First-principles data

GGA-PBE gives Li4ICl3 in Pm-3m, no. 221 (remark: doubtful: the cell and its end members may not have kept one structure) an energy of mixing from LiCl and LiI in the Fm-3m structure of 65.85 meV/atom.